In vacancy in the interface region of HfO$_2$ on In-terminated InAs(001), 3.5 Å into the InAs from interface 2, the lower cation-terminated (001) face of InAs against HfO2, at a site bonded to 4 As
functional: TASK
remark: one site in one model; one charge is only metastable; not converged with the cell's size; the same calculation in HSE06 missed its lab check
thermodynamic charge-state transition energy (0/-1) from the valence band top of InAs: -0.08 eV
thermodynamic charge-state transition energy (-1/-2) from the valence band top of InAs: 0.69 eV